Calculated properties

[DFT (r2SCAN)] polar orthorhombic (Pca21) HfO2 with In on 6.25% of the cation sites and compensating vacancies on 1.56% of the O sites, (001) film at -2% biaxial strain, one quasi-random Hf30In2O63 cell, single domain, axis 1 the long one and 3 along the polarization as counted from fluorite (remark: not checked against measurements): elastic modulus C11 = 447 GPa, elastic modulus C22 = 417 GPa, elastic modulus C33 = 438 GPa, elastic modulus C23 = 155 GPa, elastic modulus C13 = 141 GPa, elastic modulus C12 = 196 GPa
[DFT-LDA] wurtzite GaN containing 8.33 at.% lanthanum relative to total cations, (0001) film, εxx = εyy = +2%, single SQS cell (Ga44La4N48), single ferroelectric domain (remark: not checked against measurements): elastic modulus C11 = 279 GPa, elastic modulus C12 = 107 GPa, elastic modulus C13 = 97 GPa, elastic modulus C33 = 312 GPa, elastic modulus C44 = 83 GPa
[DFT (PBEsol)] polar Pca2₁ phase of HfO2 with 9.38 cat.% Ti, zero stress, single Hf29Ti3O64 SQS, single domain, axis 1 ∥ long axis, axis 3 ∥ P (fluorite reference) (remark: not checked against measurements): elastic modulus C11 = 306 GPa, elastic modulus C22 = 376 GPa, elastic modulus C33 = 369 GPa, elastic modulus C23 = 112 GPa, elastic modulus C13 = 75 GPa, elastic modulus C12 = 109 GPa
[hybrid DFT (HSE06)] polar o-phase HfO2 with Zr replacing 25% of the cations plane by plane, in adjacent cation planes normal to its a axis, zero external stress, Hf24Zr8O64 periodic cell, one domain, index 1 for the long axis and 3 for the polar axis, pointing along P relative to fluorite (remark: not checked against measurements): elastic modulus C11 = 378 GPa, elastic modulus C22 = 420 GPa, elastic modulus C33 = 411 GPa, elastic modulus C23 = 133 GPa, elastic modulus C13 = 107 GPa, elastic modulus C12 = 144 GPa
[DFT (PBEsol)] polar orthorhombic (Pca21) ZrO2 with In on 6.25% of the cation sites and compensating vacancies on 1.56% of the O sites, (001) film at +2% biaxial strain, one quasi-random Zr30In2O63 cell, single domain, axis 1 the long one and 3 along the polarization as counted from fluorite (remark: not checked against measurements): elastic modulus C11 = 243 GPa, elastic modulus C22 = 337 GPa, elastic modulus C33 = 332 GPa, elastic modulus C23 = 108 GPa, elastic modulus C13 = 78 GPa, elastic modulus C12 = 79 GPa
[DFT (r2SCAN)] Pca2_1 ZrO2:Sc with 6.25% Sc on the cation sublattice and 1.56% compensating plus 3.12% uncompensated V_O on the O sublattice, zero stress, single Zr30Sc2O61 SQS, single domain, axis 1 ∥ long axis, axis 3 ∥ P (fluorite reference) (remark: not checked against measurements): elastic modulus C11 = 333 GPa, elastic modulus C22 = 363 GPa, elastic modulus C33 = 359 GPa, elastic modulus C23 = 123 GPa, elastic modulus C13 = 104 GPa, elastic modulus C12 = 133 GPa
[DFT-LDA] polar Pca2₁ phase of HfO2 with 6.25 cat.% Ce, Hf30Ce2O64 SQS (one configuration), (001) film, in-plane strain -3% biaxial, single domain, long axis labelled 1, polarization axis labelled 3 with its sense taken from the fluorite parent (remark: not checked against measurements): elastic modulus C11 = 493 GPa, elastic modulus C22 = 416 GPa, elastic modulus C33 = 451 GPa, elastic modulus C23 = 175 GPa, elastic modulus C13 = 173 GPa, elastic modulus C12 = 234 GPa
[DFT-LDA] polar orthorhombic (Pca21) ZrO2 with Ga on 6.25% of the cation sites and compensating vacancies on 1.56% of the O sites, Zr30Ga2O63 SQS (one configuration), (111) film, in-plane strain +1% biaxial, single domain, long axis labelled 1, polarization axis labelled 3 with its sense taken from the fluorite parent (remark: not checked against measurements): elastic modulus C11 = 326 GPa, elastic modulus C22 = 378 GPa, elastic modulus C33 = 384 GPa, elastic modulus C23 = 132 GPa, elastic modulus C13 = 109 GPa, elastic modulus C12 = 136 GPa
[DFT (PBEsol)] wurtzite Al0.75Sc0.25N with Ga on 8.33% of the cation sites, (0001) film at -3% biaxial strain, one quasi-random Al32Sc12Ga4N48 cell, single domain (remark: not checked against measurements): elastic modulus C11 = 339 GPa, elastic modulus C12 = 169 GPa, elastic modulus C13 = 133 GPa, elastic modulus C33 = 312 GPa, elastic modulus C44 = 75 GPa
[DFT (r2SCAN)] wurtzite GaN containing 33.3 at.% lutetium relative to total cations, (0001) film, εxx = εyy = 0%, single SQS cell (Ga32Lu16N48), single ferroelectric domain (remark: not checked against measurements): elastic modulus C11 = 259 GPa, elastic modulus C12 = 130 GPa, elastic modulus C13 = 118 GPa, elastic modulus C33 = 225 GPa, elastic modulus C44 = 71 GPa
[DFT (r2SCAN)] ZrO2 (polar orthorhombic, No. 29) doped with La and Mo on 6.25% and 3.12% of the cation sites respectively, zero stress, single Zr29La2MoO64 SQS, single domain, axis 1 ∥ long axis, axis 3 ∥ P (fluorite reference) (remark: not checked against measurements): elastic modulus C11 = 267 GPa, elastic modulus C22 = 344 GPa, elastic modulus C33 = 350 GPa, elastic modulus C23 = 116 GPa, elastic modulus C13 = 82 GPa, elastic modulus C12 = 99 GPa
[DFT-LDA] polar orthorhombic (Pca21) HfO2 with Sr on 3.12% of the cation sites and compensating vacancies on 1.56% of the O sites, Hf31SrO63 SQS (one configuration), (001) film, in-plane strain +2% biaxial, single domain, long axis labelled 1, polarization axis labelled 3 with its sense taken from the fluorite parent (remark: not checked against measurements): elastic modulus C11 = 315 GPa, elastic modulus C22 = 370 GPa, elastic modulus C33 = 349 GPa, elastic modulus C23 = 113 GPa, elastic modulus C13 = 97 GPa, elastic modulus C12 = 105 GPa
[DFT (r2SCAN)] (Mg, Ta)-codoped w-AlN with Mg on 16.7% and Ta on 8.33% of cation sites, (0001) film, εxx = εyy = -1%, single SQS cell (Al36Mg8Ta4N48), single ferroelectric domain (remark: not checked against measurements): elastic modulus C11 = 354 GPa, elastic modulus C12 = 143 GPa, elastic modulus C13 = 112 GPa, elastic modulus C33 = 313 GPa, elastic modulus C44 = 100 GPa
[DFT (PBEsol)] polar orthorhombic (Pca21) HfO2 with Mg on 6.25% of the cation sites and compensating vacancies on 3.12% of the O sites, Hf30Mg2O62 SQS (one configuration), (001) film, in-plane strain +2% biaxial, single domain, long axis labelled 1, polarization axis labelled 3 with its sense taken from the fluorite parent (remark: not checked against measurements): elastic modulus C11 = 269 GPa, elastic modulus C22 = 344 GPa, elastic modulus C33 = 352 GPa, elastic modulus C23 = 109 GPa, elastic modulus C13 = 82 GPa, elastic modulus C12 = 84 GPa
[DFT (PBEsol)] wurtzite AlN containing 16.7 at.% ytterbium relative to total cations, σ = 0, monodomain, single SQS configuration, Al40Yb8N48 (remark: not checked against measurements): elastic modulus C11 = 309 GPa, elastic modulus C12 = 137 GPa, elastic modulus C13 = 120 GPa, elastic modulus C33 = 265 GPa, elastic modulus C44 = 94 GPa
[DFT (r2SCAN)] polar orthorhombic (Pca21) Hf0.5Zr0.5O2 with Mn on 9.38% of the cation sites and compensating vacancies on 4.69% of the O sites, stress-free, one quasi-random Zr15Hf14Mn3O61 cell, single domain, axis 1 the long one and 3 along the polarization as counted from fluorite (remark: not checked against measurements): elastic modulus C11 = 317 GPa, elastic modulus C22 = 358 GPa, elastic modulus C33 = 358 GPa, elastic modulus C23 = 122 GPa, elastic modulus C13 = 104 GPa, elastic modulus C12 = 130 GPa
[r²SCAN+rVV10] wurtzite Al0.67Sc0.33N with Ti on 12.5% of the cation sites and compensating vacancies on 4.17% of the cation sites, stress-free, one quasi-random Al24Sc16Ti6N48 cell, single domain (remark: not checked against measurements): elastic modulus C11 = 277 GPa, elastic modulus C12 = 157 GPa, elastic modulus C13 = 134 GPa, elastic modulus C33 = 141 GPa, elastic modulus C44 = 113 GPa
[DFT (r2SCAN)] polar orthorhombic (Pca21) HfO2 with Sc on 9.38% of the cation sites and P on 9.38% of the cation sites, stress-free, one quasi-random Hf26Sc3P3O64 cell, single domain, axis 1 the long one and 3 along the polarization as counted from fluorite (remark: not checked against measurements): elastic modulus C11 = 254 GPa, elastic modulus C22 = 308 GPa, elastic modulus C33 = 323 GPa, elastic modulus C23 = 127 GPa, elastic modulus C13 = 80 GPa, elastic modulus C12 = 98 GPa
[DFT-LDA] polar orthorhombic (Pca21) Hf0.5Zr0.5O2 with Tm on 18.8% of the cation sites and compensating vacancies on 4.69% of the O sites, stress-free, one quasi-random Hf13Zr13Tm6O61 cell, single domain, axis 1 the long one and 3 along the polarization as counted from fluorite (remark: not checked against measurements; the polar phase is strongly distorted): elastic modulus C11 = 349 GPa, elastic modulus C22 = 399 GPa, elastic modulus C33 = 399 GPa, elastic modulus C23 = 145 GPa, elastic modulus C13 = 133 GPa, elastic modulus C12 = 148 GPa
[r²SCAN+rVV10] wurtzite Al0.67Sc0.33N containing 33.3 at.% gallium relative to total cations, σ = 0, monodomain, single SQS configuration, Sc16Al16Ga16N48 (remark: not checked against measurements): elastic modulus C11 = 300 GPa, elastic modulus C12 = 147 GPa, elastic modulus C13 = 130 GPa, elastic modulus C33 = 224 GPa, elastic modulus C44 = 89 GPa
[DFT (PBEsol)] HfO2 (polar orthorhombic, No. 29) doped with Y and Nb on 6.25% and 6.25% of the cation sites respectively, zero stress, single Hf28Y2Nb2O64 SQS, single domain, axis 1 ∥ long axis, axis 3 ∥ P (fluorite reference) (remark: not checked against measurements): elastic modulus C11 = 374 GPa, elastic modulus C22 = 388 GPa, elastic modulus C33 = 377 GPa, elastic modulus C23 = 129 GPa, elastic modulus C13 = 114 GPa, elastic modulus C12 = 147 GPa
[r²SCAN+rVV10] polar orthorhombic (Pca21) ZrO2 with Ce on 6.25% of the cation sites, (111) film at -1% biaxial strain, one quasi-random Zr30Ce2O64 cell, single domain, axis 1 the long one and 3 along the polarization as counted from fluorite (remark: not checked against measurements): elastic modulus C11 = 387 GPa, elastic modulus C22 = 389 GPa, elastic modulus C33 = 371 GPa, elastic modulus C23 = 133 GPa, elastic modulus C13 = 123 GPa, elastic modulus C12 = 160 GPa
[DFT (r2SCAN)] polar Pca2₁ phase of HfO2 with 6.25 cat.% Ti, Hf30Ti2O64 SQS (one configuration), (111) film, in-plane strain +1% biaxial, single domain, long axis labelled 1, polarization axis labelled 3 with its sense taken from the fluorite parent (remark: not checked against measurements): elastic modulus C11 = 268 GPa, elastic modulus C22 = 385 GPa, elastic modulus C33 = 386 GPa, elastic modulus C23 = 111 GPa, elastic modulus C13 = 60 GPa, elastic modulus C12 = 90 GPa
[DFT-LDA] Pca2₁ Hf0.5Zr0.5O2 with 12.5% V on cation sites and 6.25% N on anion sites, zero stress, single Hf14Zr14V4O60N4 SQS, single domain, axis 1 ∥ long axis, axis 3 ∥ P (fluorite reference) (remark: not checked against measurements): elastic modulus C11 = 294 GPa, elastic modulus C22 = 367 GPa, elastic modulus C33 = 368 GPa, elastic modulus C23 = 128 GPa, elastic modulus C13 = 97 GPa, elastic modulus C12 = 116 GPa
[r²SCAN+rVV10] polar orthorhombic (Pca21) HfO2 with Mg on 3.12% of the cation sites and compensating vacancies on 1.56% of the O sites, (111) film at +1% biaxial strain, one quasi-random Hf31MgO63 cell, single domain, axis 1 the long one and 3 along the polarization as counted from fluorite (remark: not checked against measurements): elastic modulus C11 = 353 GPa, elastic modulus C22 = 394 GPa, elastic modulus C33 = 396 GPa, elastic modulus C23 = 124 GPa, elastic modulus C13 = 100 GPa, elastic modulus C12 = 130 GPa
[r²SCAN+rVV10] wurtzite AlN containing 16.7 at.% boron relative to total cations, (0001) film, εxx = εyy = -3%, single SQS cell (Al40B8N48), single ferroelectric domain (remark: not checked against measurements; linear only in small strains): elastic modulus C11 = 511 GPa, elastic modulus C12 = 198 GPa, elastic modulus C13 = 113 GPa, elastic modulus C33 = 416 GPa, elastic modulus C44 = 119 GPa
[DFT (r2SCAN)] polar orthorhombic (Pca21) ZrO2 with Ba on 3.12% of the cation sites and compensating vacancies on 1.56% of the O sites, (111) film at -2% biaxial strain, one quasi-random Zr31BaO63 cell, single domain, axis 1 the long one and 3 along the polarization as counted from fluorite (remark: not checked against measurements): elastic modulus C11 = 384 GPa, elastic modulus C22 = 357 GPa, elastic modulus C33 = 354 GPa, elastic modulus C23 = 119 GPa, elastic modulus C13 = 118 GPa, elastic modulus C12 = 151 GPa
[DFT-LDA] wurtzite Al0.75Sc0.25N containing 4.17 at.% yttrium relative to total cations, σ = 0, monodomain, single SQS configuration, Al34Sc12Y2N48 (remark: not checked against measurements): elastic modulus C11 = 310 GPa, elastic modulus C12 = 154 GPa, elastic modulus C13 = 135 GPa, elastic modulus C33 = 222 GPa, elastic modulus C44 = 98 GPa
[DFT-LDA] (Ca, Ti)-codoped w-AlN with Ca on 16.7% and Ti on 16.7% of cation sites, (0001) film, εxx = εyy = +1%, single SQS cell (Al32Ca8Ti8N48), single ferroelectric domain (remark: not checked against measurements): elastic modulus C11 = 278 GPa, elastic modulus C12 = 133 GPa, elastic modulus C13 = 118 GPa, elastic modulus C33 = 209 GPa, elastic modulus C44 = 88 GPa
[r²SCAN+rVV10] (Na, B)-codoped w-ZnO with Na on 4.17% and B on 4.17% of cation sites, σ = 0, monodomain, single SQS configuration, Zn44Na2B2O48 (remark: not checked against measurements): elastic modulus C11 = 204 GPa, elastic modulus C12 = 127 GPa, elastic modulus C13 = 114 GPa, elastic modulus C33 = 221 GPa, elastic modulus C44 = 37 GPa
[DFT (r2SCAN)] scandium-doped wurtzite AlN (41.7% of cation sites) with dopants filling consecutive basal planes in turn, fully relaxed Al28Sc20N48 supercell, single-domain: elastic modulus C11 = 295 GPa, elastic modulus C12 = 123 GPa, elastic modulus C13 = 128 GPa, elastic modulus C33 = 242 GPa, elastic modulus C44 = 73 GPa
[hybrid DFT (HSE06)] wurtzite AlN containing 4.17 at.% erbium relative to total cations, σ = 0, monodomain, single SQS configuration, Al46Er2N48 (remark: not checked against measurements): elastic modulus C11 = 382 GPa, elastic modulus C12 = 140 GPa, elastic modulus C13 = 114 GPa, elastic modulus C33 = 353 GPa, elastic modulus C44 = 115 GPa